DFT results

RPBE gives the (110) surface of WPd12 (Im-3) (remark: on the second side of (110), C next to Pd, O to Pd and W) a barrier to splitting gaseous CO2 in RPBE of 1.17 eV, an energy of CO2's fragments side by side in RPBE of 0.00 eV and a transition-state energy for splitting CO2 in RPBE of 1.12 eV.

RPBE gives the L21 Pd2MnIn(110) surface (remark: on (110), nearest to Mn and Pd) a barrier to splitting gaseous CO2 in RPBE of 1.37 eV and a transition-state energy for splitting CO2 in RPBE of 1.37 eV.

RPBE gives the Cr1 O3 Rh1(0001) surface (No. 148) (remark: on (0001), nearest to Cr and O) a barrier to splitting gaseous CO2 in RPBE of 1.68 eV, a barrier to splitting adsorbed CO2 in RPBE of 1.87 eV, a transition-state energy for splitting CO2 in RPBE of 1.68 eV and an energy of CO2's fragments side by side in RPBE of 0.72 eV.